Simulation summary

1. amorphous InGaZnO4, Ga atom (bonded to 4 O at 1.81 to 1.87 Å) (the higher in coupling of 2 such), defect-free, quenched sample 5: HSE06 on r2SCAN geometries (remark: such values missed their lab check; a learned potential made the glass) ⁷¹Ga quadrupole coupling C_Q (eQV_zz/h) 17.5 MHz
2. amorphous In-Ga-Zn oxide (In:Ga:Zn = 1:3:2), Ga atom (bonded to 5 O at 1.85 to 2.07 Å), defect-free, quenched sample 4: r2SCAN with semicore states (remark: such values missed their lab check; a learned potential made the glass) ⁷¹Ga quadrupole coupling C_Q (eQV_zz/h) -16.8 MHz
3. amorphous In-Ga-Zn oxide (In:Ga:Zn = 2:1:1), Ga atom (bonded to 4 O at 1.80 to 1.89 Å), defect-free, quenched sample 3: r2SCAN with semicore states (remark: such values missed their lab check; a learned potential made the glass) ⁷¹Ga quadrupole coupling C_Q (eQV_zz/h) 20.2 MHz
4. amorphous Ga-Zn oxide (Ga:Zn = 5:1), Ga atom (bonded to 5 O at 1.84 to 2.14 Å), defect-free, quenched sample 1: r²SCAN (remark: such values missed their lab check; a learned potential made the glass; the sign means little, as η is near 1) ⁷¹Ga quadrupole coupling C_Q (eQV_zz/h) 14.9 MHz, EFG asymmetry parameter η 1
5. amorphous In-Ga-Zn oxide (In:Ga:Zn = 1:2:1), Ga atom (bonded to 6 O at 1.92 to 2.33 Å), defect-free, quenched sample 1: LAK on r2SCAN geometries (remark: such values missed their lab check; a learned potential made the glass) ⁷¹Ga quadrupole coupling C_Q (eQV_zz/h) 20.4 MHz
6. amorphous In-Ga-Zn oxide (In:Ga:Zn = 3:1:2), Ga atom (bonded to 5 O; 3.89 Å from the defect) at interstitial H (charge -1; as H on metal; nearest metals Ga at 1.8 Å, In at 1.8 Å, Zn at 2.9 Å, In at 3.0 Å and In at 3.3 Å): LAK on r2SCAN geometries (remark: such values missed their lab check; a learned potential made the glass; usually not the lowest form at this charge) ⁷¹Ga quadrupole coupling C_Q (eQV_zz/h) 4.0 MHz
7. amorphous Ga-Zn oxide (Ga:Zn = 1:1), Ga atom (bonded to 4 O; 3.49 Å from the defect) at interstitial H (charge -1; as H on metal; nearest metals Zn at 1.6 Å, Zn at 1.9 Å, Ga at 2.2 Å, Ga at 3.0 Å and Ga at 3.1 Å): r²SCAN (remark: such values missed their lab check; a learned potential made the glass; usually not the lowest form at this charge) ⁷¹Ga quadrupole coupling C_Q (eQV_zz/h) -10.3 MHz, EFG asymmetry parameter η 0.11
8. amorphous gallium zinc oxide with an atomic Ga:Zn ratio of 2:1, Ga atom (with a share of the trapped electrons; neighbours O at 1.88, 1.89 and 1.92 Å; nearest metal Ga at 2.59 Å; 1.58 Å from the defect) at an O vacancy (charge 0; the missing O was bonded to 2 Ga and 2 Zn; nearest metals Ga at 1.4 Å, Ga at 1.6 Å, Zn at 2.1 Å, Zn at 2.6 Å and Ga at 3.4 Å): LAK on r2SCAN geometries (remark: such values missed their lab check; a learned potential made the glass) ⁷¹Ga quadrupole coupling C_Q (eQV_zz/h) -21.3 MHz, EFG asymmetry parameter η 0.66